First-principles data

transition-state theory on RPBE//r²SCAN+rVV10 run on amorphous SiO2 with a surface OH density of 4.1 nm⁻², reaction O-H* + O-Nb(OEt)4* → (O)2Nb(OEt)3* + EtOH (later ligand exchange; following O-H* + Nb(OEt)5 → O-Nb(OEt)4* + EtOH; the grafted Nb is bonded to one O and one OH of the surface), 1.45 nm² cell (remark: r2SCAN+rVV10 missed its lab check on barriers; one patch of a glass that a learned potential made) finished: log10 of the first-order rate constant for barrier crossing in 1/s at 100 °C = 8.6, log10 of the first-order rate constant for barrier crossing in 1/s at 200 °C = 9.4, log10 of the first-order rate constant for barrier crossing in 1/s at 300 °C = 9.9, log10 of the first-order rate constant for barrier crossing in 1/s at 400 °C = 10.2